DFT results

[HSE06] Ti2MoAu (P4/mmm), (110) surface, 11.3 Å thick: density of states within about 0.2 eV of the Fermi level = 0.583 states/eV per atom
[PBEsol] elpasolite Rb2NaCuF6: calculated band gap = 0.95 eV
[vdW-DF2] thortveitite-type In2Si2O7, substitutional Pb on the In site, 1 in every 6 substituted (remark: doubtful: it includes the strain energy of another functional's geometry): substitution energy = 1.83 eV
[PET-MAD-S 1.6+D3(BJ) (machine-learned potential)] CdZnGeO4 (Imma), substitutional In on the Zn site, 1 in every 4 substituted: substitution energy = 0.08 eV
[r2SCAN] Ga2Al3As3Sb2 (Imm2), (100) surface, 8.3 Å film: ionization energy = 5.00 eV
[r2SCAN] Pb4SSe3 (P4/mmm), substitutional Cl on the Se site (site 2 of 2), 1 in every 12 substituted: substitution energy = -0.20 eV
[r2SCAN] ScZr2Au6 (C2/m), neutral Zr on the Au site (next to 5 Au, 1 Sc and 4 Zr), calculated in a cell of 27 atoms: density of states within about 0.4 eV of the Fermi level = 0.526 states/eV per atom
[r2SCAN+D3(BJ)-ATM] ZrSeTe (Cm), substitutional Sb on the Te site (site 1 of 4), 1 in every 12 substituted: density of states within about 0.4 eV of the Fermi level = 0.203 states/eV per atom